DFT results

compound, symmetry, system, functional, remark, result
amorphous In-Ga-Zn-O (In:Ga:Zn = 3:2:1), -, "H atom (of a hydroxyl; nearest O at 0.996 and 1.68 Å; its O has Ga at 2.02 Å (which has 5 O), In at 2.16 Å (5 O), In at 2.27 Å (6 O)) at an O vacancy holding two H (charge +2; as one H on metal and a hydroxyl; the missing O was bonded to 2 In, 1 Ga and 1 Zn; nearest metals Zn at 1.8 Å, Ga at 1.9 Å, In at 2.8 Å, In at 2.8 Å and In at 3.2 Å)", r2SCAN, "such values missed their lab check, which had only other elements; a learned potential made the glass", C_Q (e²qQ/h) of ²H 0.198 MHz; quadrupolar asymmetry parameter η_Q 0.06
reaction Ru(PhEt)(chd)* → Ru(PhEt)* + chd* on Ru(0001) precovered with 0.6 PhEt per nm², -, "1.59 nm² cell, PhEt: ethylbenzene, chd: 1,3-cyclohexadiene", rev-vdW-DF2, "the barrier may be too high, as the path starts above the reactants' lowest state; further bonds break past the saddle", "transition-state Ru–C bond length for the bond being broken 4.63 Å; imaginary frequency of the transition state (magnitude, rigid slab) 227 cm⁻¹; net atomic Bader charges summed over the adsorbate in the transition state -0.48 e; ΔZPE‡ (forward) -0.20 eV"
clean m-HfO2(001), -, "Si atom (in C6H16NSi; bonded to 2 H and N, and to O of the surface) of reacted SiH3(NiPr2) (split into C6H16NSi (on Hf and O) and H (on Hf)), coverage 0.95 × 10¹⁴ cm⁻²", PBEsol ΔSCF on r²SCAN+rVV10 geometries, "its lab check passed, but had no case like this; the surface is metastable, as it has a lower form; other products may be lower", "Si 2p3/2 binding energy (referenced to the vacuum level of the adsorbate-free surface, calibrated to one measured line) 107.02 eV"
P21/c ZrO2 with Se substituting for 3.12% of the anions, -, "Zr32O62Se2 supercell, zero stress", r²SCAN+rVV10, not checked against measurements, VRH bulk modulus 167 GPa; shear modulus G (VRH) 90 GPa
monoclinic-phase (001) HfO2 on top of a-SiO2, -, O atom (bonded to 1 Si at 1.60 Å and 1 Hf at 1.97 Å with an angle of 136°; 2.5 Å from the defect's centre; 0.8 Å into the amorphous SiO2 from the interface) at interstitial H (charge -1; 1.5 Å into the amorphous SiO2 from the interface) in a stack, r²SCAN ΔSCF on HSE06 geometries, atoms' shifts narrowly missed their lab check; one small model of the interface; atoms move off their sites, O 1s binding energy shift with respect to the same atom without the defect -0.42 eV
reactant-side minimum of the gas-phase protolysis Cu(acetylacetonate)2 + CH3CH(CH3)OH → Cu(CH3CH(CH3)O)(acetylacetonate) + acetylacetone, -, "doublet; Hacac: acetylacetone (enol), acac: acetylacetonate", PBE0-D3(BJ)//ωB97X-D3(BJ), not checked against measurements, "H_rel (298 K, separated reactants as zero) -34.2 kJ/mol"
inward C diffusion at Ti(0001), -, "1.9 C atoms/nm², from the lowest-energy site within 2.15 Å below the surface to the lowest-energy site at a depth of 2.15–4.3 Å", BEEF-vdW + harmonic transition-state theory on rescaled rev-vdW-DF2 geometries and vibrations, "the same calculation in rev-vdW-DF2 missed its lab check; magnetic, but relaxed without spin; a whole plane shifted sideways, so it may depend on the slab's size", log₁₀(k/s⁻¹) at 200 °C -0.6; log₁₀(k/s⁻¹) at 300 °C 1.8; log₁₀(k/s⁻¹) at 400 °C 3.5
MoP, P-6m2, "gold diffusing by the vacancy mechanism, occupying the Mo lattice site, associated with a missing Mo atom", optB86b-vdW on r²SCAN geometries, the same calculation in r2SCAN missed its lab check; a structure wasn't relaxed in its final electronic state; a saddle isn't fully relaxed, diffusion activation energy at constant vacancy concentration 3.59 eV